r²SCAN gives PdCu2Te in I4/mmm a resistivity at 300 K of a square wire 8 nm wide in r2SCAN of 35.4 μΩ cm.
r²SCAN predicts that Pd₄Ta in I4/m has a resistivity at 300 K of a square wire 8 nm wide in r2SCAN of 46.1 μΩ cm.
r²SCAN predicts that Sn₄Cu₄HfLu₃ in P-43m has a resistivity at 300 K of a square wire 8 nm wide in r2SCAN of 40.9 μΩ cm.
r²SCAN predicts that Au₄Pd₅Sm in Cmmm has a resistivity at 300 K of a square wire 8 nm wide in r2SCAN of 24.6 μΩ cm.
r²SCAN gives BeTi₃B₄C in P-6m2 a resistivity at 300 K of a square wire 8 nm wide in r2SCAN of 36.3 μΩ cm.
r²SCAN gives Au₅Pd₄Sm in P4/m a resistivity at 300 K of a square wire 8 nm wide in r2SCAN of 29.6 μΩ cm.
r²SCAN predicts that Mo₂TiC₂ in R-3m has a resistivity at 300 K of a square wire 8 nm wide in r2SCAN of 30.7 μΩ cm.
r²SCAN gives Mg2Hf3N5 in R-3m a resistivity at 300 K of a square wire 8 nm wide in r2SCAN of 85.7 μΩ cm.
r²SCAN predicts that HfZr3Tl2C2 in P3m1 has a resistivity at 300 K of a square wire 8 nm wide in r2SCAN of 21.1 μΩ cm.
r²SCAN gives SnAu₂Tm₂ in P4₂/mnm a resistivity at 300 K of a square wire 8 nm wide in r2SCAN of 40.2 μΩ cm.
r²SCAN predicts that Be₁₂Rh₃NbLa₂ in P6/mmm has a resistivity at 300 K of a square wire 8 nm wide in r2SCAN of 21.7 μΩ cm.
r²SCAN gives In₅CoTb in P4/mmm a resistivity at 300 K of a square wire 8 nm wide in r2SCAN of 26.1 μΩ cm.